Within DFT-r2SCAN, Mn3RhSi (P213) (element: N) is found to have an average binding energy of interstitial N of 1.26 eV, a volumetric strain ΔV/V0 due to filling with N of 3.1 %, a number of N atoms inserted per formula unit of 1, an energy above competing phases after full N insertion of 58 meV atom⁻¹ and an abs(ΔV)/number of N atoms inserted of 2.1 Å³.